delta-AuSn (P63/mmc), +2% uniaxial strain along [1-100], other dimensions held | GGA-PBE | N(E) within ~0.2 eV of EF 0.337 states/eV per atom | mean magnitude of the group velocity on the Fermi surface 11.21 10⁵ m/s | total energy per atom referenced to zero strain 2.432 meV per atom | σ (uniaxial, tension positive) 1.641 GPa
VSnSe4 (P2/m), +3.6% uniaxial strain along [001], other dimensions held | PBE+D3(BJ) | N(E) within ~0.2 eV of EF 0.586 states/eV per atom | spin polarisation of the electronic states near the Fermi level 39.94 % | highest spin magnetic moment among all atomic sites 0.874 μB | total energy per atom referenced to zero strain 10.03 meV per atom | σ (uniaxial, tension positive) 3.831 GPa